1. Hf2NbSi2 [P4/mbm], (201) surface: r2SCAN work function 4.29 eV
2. Mn₂O(BO₃) [P2₁/c, No. 14]: a search for hops corrected in HSE06 (with a learned potential, which alone relaxed some or all structures) lowest barrier to long-range interstitial Cu migration with the HSE06 hybrid functional 0.309 eV
3. CsNdO₂ [P6₃/mmc, No. 194]: HSEsol E_form -2.65 eV/atom
4. ZrRhSi [Pnma, No. 62]: r2SCAN B0 191 GPa
5. AgMg₂InSe₄ [Pmn2₁, No. 31]: an optimally tuned hybrid (PBE-based) SR exact-exchange weight from optimal tuning 35.3 %, Wannier function spread (tuning orbital) 2.48 Å²
6. Tl₂GeO₃ [Cmc2₁, No. 36]: r2SCAN+rVV10 rigidity modulus 18 GPa, Young's modulus 44 GPa
7. cubic indium phosphide [F4̄3m, No. 216]: G0W0 from r2SCAN (with r2SCAN's spin-orbit coupling added) calculated ΔEg (direct minus fundamental, SOC-corrected G0W0) 0.00 eV
8. ordered Hg₀.₂Cd₀.₈S [R3m, No. 160]: HSE06+D3 average volume per atom 24.6 Å³/atom
9. BaPdTl [Pbcm, No. 57], (100) surface: RPA, on RPBE's structures (remark: relaxed again to a volume 8% larger than its try's) RPA adsorption energy of CO -0.78 eV
10. ScNbNi6 [P63/mmc]: r2SCAN net magnetic moment μ 0.00 μ_B/atom
11. FeSi₁₇N₂₄ [Pm, No. 6]: PBE0 average volume per atom 10.5 Å³/atom
12. Ti₃Rh₂In₃ [P6̄2m, No. 189], (101̄0) surface: r2SCAN work function 4.27 eV
13. Ba₂Y₂O₅ [C2/m, No. 12], start: r²SCAN: GW (G0W0 from r2SCAN) calculated energy band gap 4.84 eV
14. Mg₃MoN₄ [Pmn2₁, No. 31]: HSE06 with spin-orbit coupling where it matters, at 300 K electron density-of-states effective mass (HSE06) 4.95 mₑ
15. MgIn₂Se₄ (magnesium indium selenide) [R3̄m, No. 166]: r2SCAN+rVV10 net magnetic moment μ 0.00 μ_B/atom
16. Pd42B18S [P3], no spin: r2SCAN E_form -0.23 eV/atom
17. La9Ni5O19 [Fmm2], (001) surface: r2SCAN surface energy 0.93 J/m²
18. ordered Ba₀.₂Sr₀.₄Ca₀.₄F₂ [I4/mmm, No. 139]: r2SCAN B0 76 GPa
19. Rb2GeS3 [C2/m]: r2SCAN E_form -1.12 eV/atom
20. CsGdMo₂O₈ [Pccm, No. 49]: r2SCAN (remark: the magnetic order is undecided) net magnetic moment μ 0.00 μ_B/atom
21. KSrNb₂O₆ [P4/mmm, No. 123]: r2SCAN E_form -2.98 eV/atom
22. HgBiSb [P3m1, No. 156], (112̄0) surface: r2SCAN+rVV10 (remark: perhaps lowered by a distortion) surface energy 0.49 J/m²
23. LiMnI₃ [R3̄, No. 148]: r2SCAN+U calculated energy band gap 3.36 eV
24. langasite-type La₃Ga₅HfO₁₄, Cu at an interstitial site: the study of a defect (r2SCAN, against HSE06's band edges) defect formation energy E_f (EF at midgap, most favorable chemical potentials) 1.73 eV, formation energy of interstitial Cu at mid-gap, referenced to elemental Cu 1.73 eV
25. MgFeGe₂O₆ [C2/c, No. 15]: r2SCAN+U rigidity modulus 64 GPa, Young's modulus 165 GPa
26. BaSi₂O₂N₂ [Pbcn, No. 60]: r2SCAN+rVV10 rigidity modulus 50 GPa, Young's modulus 131 GPa
27. NiTi4S8 [C2/m]: r2SCAN average volume per atom 17.6 Å³/atom
28. Na4HgSe3 [Cc]: G0W0 with spin-orbit coupling calculated energy band gap 2.87 eV
29. Y₂CTe [P6₃/mmc, No. 194], (101̄0) surface: r2SCAN surface energy 0.76 J/m²
30. LiYNi2Ge2 [Pmc21]: r2SCAN ρ 6.33 g/cm3, energy relative to the most stable decomposition products 41 meV/atom, atomisation energy per atom 4.39 eV/atom, N(EF) 0.52 per eV per atom
31. Er₅Si₃ [P6₃/mcm, No. 193]: r2SCAN (remark: 4f moments left out) net magnetic moment μ 0.00 μ_B/atom
32. SrAg₂BiSb [P4/nmm, No. 129]: r2SCAN+rVV10 ρ 7.87 g/cm3, energy relative to the most stable decomposition products 55 meV/atom, atomisation energy per atom 3.19 eV/atom, N(EF) 0.24 per eV per atom